DFT results

r2SCAN + T-matrix and Boltzmann transport predicts that nickel incorporated on the carbon sublattice in 3C-silicon carbide (F-43m, #216) (charge state +2, off-site Ni (interstitial–vacancy-like), free-carrier scattering neglected, defect concentration 1×10²⁰ cm⁻³) (remark: this method missed its lab check on dopants that give free carriers; the defect's scattering is probably a little low; may not be converged in the phonon mesh) has a LTC at 300 K with the defect modelled solely by changes in interatomic force constants of 210 W m-1 K-1.